amorphous InGaZnO4, In atom (neighbours O at 2.08, 2.16, 2.17, 2.20, 2.25 and 2.32 Å; nearest metal Ga at 2.97 Å; 4.4 Å from the defect) at an O vacancy holding two H (charge +1; as two H on metals; the missing O was bonded to 2 In, 1 Ga and 1 Zn; nearest metals Ga at 2.1 Å, In at 2.2 Å, Zn at 2.3 Å, In at 2.5 Å and Zn at 3.2 Å) by HSE06 on r2SCAN geometries (remark: a learned potential made the glass; the structure isn't a minimum in HSE06; this method's Ga and In couplings were 30 to 70% too small in two measured radicals; the isotropic part lacks core polarization; this form is never the stable one in HSE06) => Fermi contact term for ¹¹⁵In -51.5 MHz, ¹¹⁵In hyperfine coupling tensor principal component (smallest in magnitude) -37.1 MHz, second-strongest principal hyperfine coupling to the indium-115 nucleus -58.2 MHz, ¹¹⁵In hyperfine coupling tensor principal component (largest in magnitude) -59.3 MHz